Calculations on GaAlB₂P₄ [Cm] with HSE06 yield a mean electron mass of 0.36 electron masses.

Calculations on ZrTi2Pd4Sb4 [I-42m] with r²SCAN yield a mean electron mass of 1.64 electron masses.

With r²SCAN, we obtain for ordered AlP₀.₆Sb₀.₄ [Imm2] a mean electron mass of 0.34 electron masses.

With r2SCAN+D3(BJ), we obtain for a two-dimensional structure of Bi₅SbS₃Te₆ [Cm] (2L) a mean electron mass of 0.16 electron masses.

With r²SCAN, we obtain for Pb₈Se₅STe₂ [F222] (remark: doubtful) a mean electron mass of 0.16 electron masses.

Calculations on InAl₃As₂Sb₂ [Cm] with HSE06 yield a mean electron mass of 0.17 electron masses.

Calculations on Fr₂ThI₆ [P3̄m1] with HISS (remark: doubtful) yield a mean electron mass of 1.23 electron masses.

With r²SCAN, we obtain for HfZrTi₂S₈ [C2/m] (remark: doubtful) a mean electron mass of 0.61 electron masses.

Calculations on K₄InBr₄Cl [I4/m] with vdW-DF2 yield a mean electron mass of 0.74 electron masses.

With SOGGA, we obtain for PbSn₃S₄ [Pm] a mean electron mass of 0.21 electron masses.

With r²SCAN, we obtain for PbSnSSe [Pm] a mean electron mass of 0.21 electron masses.

Calculations on Cs₂CdSnTe₄ [I4̄2m] with LDA yield a mean electron mass of 0.39 electron masses.

With TM, we obtain for SrCO3 [Ama2] a mean electron mass of 0.67 electron masses.

With PBEsol, we obtain for Zn₃S₂Te [Imm2] a mean electron mass of 0.13 electron masses.

Calculations on a two-dimensional structure of ordered ReS₀.₅Te₁.₅ [P1̄] (1L) with r2SCAN+D3(BJ) (remark: doubtful: the result may have an error that comes from the set-up or the analysis) yield a mean electron mass of 2.30 electron masses.

With r²SCAN, we obtain for K₂AuIBr₄ [C2/m] (remark: doubtful) a mean electron mass of 0.16 electron masses.